Simulation summary

## α-cristobalite SiO2(101) with 4.9 single silanols per nm², band of the torsion of OH bonded to Hf (the lower in wavenumber of 2 such; one mode per cell) at the reacting site before the step O-Hf(C5H5)(OH)2* + H2O → O-Hf(OH)3* + CpH (earlier: HfCp(NMe2)3 binds at O-H and loses NMe2 as HNMe2, then H2O replaces the grafted group's NMe2 with OH, releasing HNMe2 (twice)), 1.6 nm² cell
r²SCAN+rVV10 results
remark: less sure, as it couples to atoms that were held
portion of the band attributable to the stated motion: 77 %